## cubic TiPdCuIn [F-43m]
GGA-PBEsol results
compression modulus: 150 GPa

## rhombohedral Sc3FeO6 [R-3]
r²SCAN results
remark: not the ground state
compression modulus: 187 GPa

## cubic LiHfRhGe [F-43m]
MACE-MPA-0 (machine-learned potential) results
compression modulus: 180 GPa

## monoclinic ordered Cs2Na0.5Li0.5BP2 [Cm]
SevenNet-l3i5 (machine-learned potential) results
compression modulus: 10 GPa